Calculations on SrScPt2Ga4 (space group Amm2) with DFT (r2SCAN) yield a crystallographic density D_x of 8.930 g/cc, a mean NN distance of 2.667 Å, a unit cell dimension a of 6.800 Å, a unit cell dimension b of 4.311 Å, a lattice constant c of 10.17 Å and a mean bond length between the Sc site and its 13 nearest neighbours of 3.129 Å.
With DFT (r2SCAN), we obtain for BaSnS₃ (space group C2/m) a crystallographic density D_x of 4.453 g/cc, a mean NN distance of 2.643 Å, a unit cell dimension a of 11.84 Å, a unit cell dimension b of 6.956 Å, a lattice constant c of 6.509 Å and an angle β between the conventional lattice vectors a and c of 101.4 deg. Experiment gives BaSnS3 (monoclinic) a density of 4.14 g/cm³ (experimental).
With DFT (r2SCAN), we obtain for YZrP₂ (space group P4/mmm) a crystallographic density D_x of 4.918 g/cc, a mean NN distance of 2.723 Å, a unit cell dimension a of 3.874 Å, a lattice constant c of 5.447 Å and a mean bond length between the P site and its 6 nearest neighbours of 2.734 Å.
Calculations on Li₂ScTlS₂Se₂ (space group P1) with hybrid DFT (HSE06) yield a crystallographic density D_x of 4.029 g/cc, a mean NN distance of 2.491 Å, a unit cell dimension a of 5.877 Å, a unit cell dimension b of 5.881 Å, a lattice constant c of 7.120 Å and an average distance between Tl and its 4 nearest neighbours of 2.597 Å.
Calculations on Pt₄Ta₃Nb (space group I4/mmm) with DFT (r2SCAN) yield a crystallographic density D_x of 18.22 g/cc, a mean NN distance of 2.804 Å, a unit cell dimension a of 5.608 Å, a lattice constant c of 8.206 Å and a mean bond length between the Ta site and its 12 nearest neighbours of 2.837 Å.
With hybrid DFT (HSE06), we obtain for Al2Ga2GeSb2Te (space group C2) a crystallographic density D_x of 4.720 g/cc, a mean NN distance of 2.542 Å, a unit cell dimension a of 13.56 Å, a unit cell dimension b of 6.073 Å, a lattice constant c of 6.074 Å and an angle β between the conventional lattice vectors a and c of 116.3 deg.
With DFT (r2SCAN), we obtain for MgCu₂SiO₃Se (space group Cm) a crystallographic density D_x of 4.425 g/cc, a mean NN distance of 1.841 Å, a unit cell dimension a of 6.689 Å, a unit cell dimension b of 6.621 Å, a lattice constant c of 5.739 Å and an angle β between the conventional lattice vectors a and c of 115.2 deg.
With DFT-PBEsol, we obtain for SnGeTe (space group P4/nmm) a crystallographic density D_x of 6.925 g/cc, a mean NN distance of 2.928 Å, a unit cell dimension a of 3.825 Å, a lattice constant c of 10.46 Å and a mean bond length between the Sn site and its 9 nearest neighbours of 3.167 Å.
Calculations on ZnGdPtGe₂ (space group I4̄m2) with DFT-PBEsol yield a crystallographic density D_x of 10.50 g/cc, a mean NN distance of 2.599 Å, a unit cell dimension a of 4.091 Å, a lattice constant c of 10.64 Å and a mean bond length between the Zn site and its 8 nearest neighbours of 2.699 Å.
Calculations on ZrCu₂Ni₂Ga (space group Imm2) with DFT (r2SCAN) yield a crystallographic density D_x of 8.506 g/cc, a mean NN distance of 2.520 Å, a unit cell dimension a of 4.751 Å, a unit cell dimension b of 4.905 Å, a lattice constant c of 6.793 Å and an average distance between Ni and its 6 nearest neighbours of 2.423 Å.
With DFT (r2SCAN), we obtain for CoAsTe (space group Pmn2₁) a crystallographic density D_x of 7.873 g/cc, a mean NN distance of 2.420 Å, a unit cell dimension a of 3.721 Å, a unit cell dimension b of 4.956 Å, a lattice constant c of 5.980 Å and a mean bond length between the Co site and its 6 nearest neighbours of 2.458 Å.
With DFT (r2SCAN), we obtain for Cu₂ZnSnS₂TeSe (space group Cm) a crystallographic density D_x of 5.327 g/cc, a mean NN distance of 2.384 Å, a unit cell dimension a of 8.055 Å, a unit cell dimension b of 7.921 Å, a lattice constant c of 6.959 Å and an angle β between the conventional lattice vectors a and c of 125.2 deg.
Calculations on Cs2KLa3Te5Se (space group P1) with DFT (r2SCAN) yield a crystallographic density D_x of 4.797 g/cc, a mean NN distance of 3.286 Å, a unit cell dimension a of 8.159 Å, a unit cell dimension b of 8.159 Å, a lattice constant c of 9.036 Å and an average distance between Te and its 3 nearest neighbours of 3.264 Å.
With DFT (r2SCAN), we obtain for Na₂PdS₂ (space group Immm) a crystallographic density D_x of 3.649 g/cc, a mean NN distance of 2.612 Å, a unit cell dimension a of 3.515 Å, a unit cell dimension b of 6.713 Å, a lattice constant c of 8.352 Å and a mean bond length between the Na site and its 17 nearest neighbours of 3.380 Å.
With DFT (r2SCAN), we obtain for InB₄PAs₄ (space group I4̄) a crystallographic density D_x of 5.233 g/cc, a mean NN distance of 2.106 Å, a unit cell dimension a of 7.867 Å, a lattice constant c of 5.012 Å and an average distance between As and its 3 nearest neighbours of 2.116 Å.
Calculations on BiRhI₆ (space group C2) with r²SCAN+D3(BJ) yield a crystallographic density D_x of 5.741 g/cc, a mean NN distance of 2.743 Å, a unit cell dimension a of 7.308 Å, a unit cell dimension b of 12.66 Å, a lattice constant c of 7.116 Å and an angle β between the conventional lattice vectors a and c of 109.4 deg.